In3Al2N5 (I-4m2), neutral aluminum-site vacancy, supercell of 50 atoms; r²SCAN; average outward movement of the atoms coordinating the defect site 0.462 Å; maximum host-atom displacement 0.465 Å
cubic Laves phase ThOs2, neutral osmium-site vacancy, supercell of 24 atoms; r²SCAN; average outward movement of the atoms coordinating the defect site 0.002 Å; maximum host-atom displacement 0.063 Å